Simulation summary

a free-standing (111) film of 6 cation layers cut from monoclinic (P21/c) ZrO2, bare, doped with 2 Al for Zr and 1 O vacancy per 49 Å² cell, dopants in the middle layers / PBEsol on r²SCAN+rVV10 geometries (remark: not checked against measurements) / Al solution energy referenced to α-Al2O3 and m-ZrO2: 1.445 eV per Al / absolute change in vacuum-level offset upon doping: 0.36 eV